Computed values

## TiN(111), with a full layer of F in the places of the next N versus amorphous SiO2 with 4.1 OH per nm², initial uptake of tricarbonyl(trimethylenemethane)ruthenium after the inhibitor (dimethylamino)trimethylsilane (100 Pa; a layer with a one-molecule gap in each cell wherever it stays), precursor at 10 Pa
transition-state theory on optB88-vdW//r2SCAN+rVV10 (no better than guessing on published processes) results
remark: r2SCAN+rVV10 missed its lab check on sticking probabilities; first steps on ideal surfaces, not a film's selectivity; one patch of a glass that a learned potential made; the limits are for a further step that takes 1 s or no time; the reference surface relaxed to a lower form; the slab has a lower form; this approach missed its lab check on selectivity; uptake on F-covered TiN may be too high; uptake on SiO2 is rough
lower limit of log10 of the uptake rate on F-covered TiN over that on SiO2 (250 °C): -2.2
upper limit of log10 of the uptake rate on F-covered TiN over that on SiO2 (250 °C): -0.1